Tl3Ca (Pm-3m), (111) surface plane, film thickness 11.0 Å / r2SCAN+SOC (remark: doubtful: it includes the strain energy of another functional's geometry) / surface energy per unit area: 0.45 J m⁻²
GaSc5N6 (C2/m), (010) surface plane, film thickness 14.1 Å / vdW-DF3-opt2 (remark: doubtful: it includes the strain energy of another functional's geometry) / surface energy per unit area: 2.89 J m⁻²
BiSn2Ga2 (I4/mmm), (101) surface plane, film thickness 3.8 Å / DFT-r2SCAN / surface energy per unit area: 0.50 J m⁻²
PtRh3 (I4/mmm), (100) surface plane, film thickness 5.7 Å / DFT-PBEsol / surface energy per unit area: 2.65 J m⁻²
NbWMo4 (Cmm2), (100) surface, 9.5 Å film / rev-vdW-DF2 (remark: doubtful: it includes the strain energy of another functional's geometry) / surface energy per unit area: 3.61 J m⁻²
PbSn2S3 (P-3m1), (11-20) surface, 8.2 Å film / DFT-PBEsol / surface energy per unit area: 0.27 J m⁻²
Si4C3Ge (Pmc21), (110) surface, 8.6 Å film / PET-MAD-S 1.6 (machine-learned potential) / surface energy per unit area: 1.53 J m⁻²
AuY (Cmcm), (100) surface plane, film thickness 5.5 Å / DFT-PBEsol / surface energy per unit area: 1.25 J m⁻²
Zn5La4Ca (P4/mmm), (101) surface plane, film thickness 10.8 Å / MACE-MPA-0 (machine-learned potential) / surface energy per unit area: 0.86 J m⁻²
InGa3PSb3 (P1), (010) surface, 4.3 Å film / PET-OMAD-S (machine-learned potential) / surface energy per unit area: 0.42 J m⁻²
Cu2Tl2GeTe4 (Fmm2), (110) surface plane, film thickness 12.4 Å / DFT-HSE06 / surface energy per unit area: 0.13 J m⁻²
Au5Ta (P-62m), (10-10) surface plane, film thickness 12.8 Å / optB88-vdW (remark: doubtful: it includes the strain energy of another functional's geometry) / surface energy per unit area: 1.61 J m⁻²
GaPd2Y (Pnma), (100) surface plane, film thickness 10.9 Å / optPBE-vdW (remark: doubtful: it includes the strain energy of another functional's geometry) / surface energy per unit area: 1.50 J m⁻²
SnGe3S2Se2 (R3m), (11-20) surface plane, film thickness 9.8 Å / DFT (LDA) / surface energy per unit area: 0.46 J m⁻²
AgSnBi (I4mm), (100) surface, 5.0 Å film / DFT (LDA) / surface energy per unit area: 0.63 J m⁻²
Ru2Mo4NbTi (R-3m), (11-20) surface plane, film thickness 8.8 Å / HISS (remark: doubtful: it includes the strain energy of another functional's geometry) / surface energy per unit area: 2.79 J m⁻²